Calculated properties

Formula & Symmetry & System & Theory & Theoretical electronic gap of the paramagnetic phase from dynamical mean-field theory applied to the frontier bands [eV] \\
\hline
Ru₂O₅ & C2/c, no. 15 & bands: r2scan, kelvin: 600 & r2SCAN+DMFT on the frontier bands at 600 K, paramagnetic & 0.0 \\